Computed values

Zn6Hg2S6TeSe (Imm2, no. 44) (+0.8% equibiaxial strain in (001)) was studied in DFT-HSE06, where its volume per atom equals 23 Å^3/atom.

Within PET-MAD-S 1.6+D3(BJ) (machine-learned potential), TeI4 (I41/amd, no. 141) is found to have a volume per atom of 42 Å^3/atom.

Within DFT-r2SCAN, C4H14F2CoN2O6 (P21/c) is found to have a volume per atom of 8 Å^3/atom.

AuAgPd6In4 (P3m1) was studied in DFT-r2SCAN, where its volume per atom equals 17 Å^3/atom.